titanium disilicide (TiSi₂) [Cmcm], interstitial C / r²SCAN + defect scattering theory (remark: not checked against measurements) / isotropic average of the dilute-limit defect resistivity per at.% 22.5 μΩ cm per at.% / residual resistivity increase per at.% of defects along [100], dilute limit 13.4 μΩ cm per at.% / b-axis residual resistivity per atomic percent in the dilute limit 37.0 μΩ cm per at.% / Δρ_0,c per at.% in the dilute limit 17.2 μΩ cm per at.%
non-crystalline In-Zn oxide of metal composition In:Zn = 1:1, In atom (neighbours O at 2.10, 2.12, 2.13 and 2.14 Å; nearest metal Zn at 3.22 Å; 2.0 Å from the defect) with the most spin in its sphere at an O vacancy (charge +1; the missing O was bonded to 2 In and 2 Zn; nearest metals Zn at 1.9 Å, In at 2.0 Å, In at 2.1 Å, Zn at 2.3 Å and Zn at 3.1 Å) / r²SCAN (remark: a learned potential made the glass; it may ionize in a larger cell; this form is never the stable one in HSE06) / integrated s spin density within the atom's PAW sphere 0.037 electrons / p-electron spin moment of the atom within its PAW sphere 0.031 electrons / d-projected spin population within the atomic PAW sphere 0.010 electrons